Calculated properties

TaTiNbMo3 (space group P2/m), superlattice, 1/1 stacking; v2-sregTM; calculated band gap 0.00 eV
ordered Mo0.5W0.5PtPd (space group Pmm2), superlattice, 2/2 stacking; DFT-PBEsol; DOS within ~0.4 eV of EF 0.573 states/eV per atom
NbWFe2Co8 (space group P-4m2), 1 + 1 superlattice; mBEEF (remark: doubtful: it includes the strain energy of another functional's geometry); heat of formation 0.00 eV per atom
TaNbWAl (space group P4/mmm), superlattice, 2/2 stacking; MS-B86bl (remark: doubtful: it includes the strain energy of another functional's geometry); heat of formation -0.11 eV per atom
Tl2Ag2SeS (space group P4mm), 1 + 1 superlattice; DFT-PBEsol; heat of formation -0.19 eV per atom
HfNbCS (space group P-6m2); PET-OMAD-S (machine-learned potential); cell volume per atom 13.9 Å³ per atom
Y3GaN (space group Pm-3m); PET-MAD-S 1.6 (machine-learned potential); B0 94 GPa
Ni2AlSi2 (space group P-3m1); SevenNet-l3i5 (machine-learned potential); C44 18.43 GPa; highest Γ-point phonon frequency of the simulation cell 413.9 cm^-1; Poisson's ratio (Hill) 0.405; polycrystalline longitudinal sound velocity 6.129 km/s; transverse elastic wave velocity in the polycrystal 2.455 km/s; Debye temperature (elastic) 354.7 K